When an unsupported 6-cation-layer (010) slab cleaved from ferroelectric o-HfO2 (Pca21) (top and bottom surfaces each with 1 adsorbed H2O per 26 Å² cell, polar direction c) is calculated with LDA on r2SCAN+rVV10 geometries (remark: not checked against measurements; sensitive to the arrangement of H), the magnitude of the vacuum-level offset between the two faces is 0.01 eV.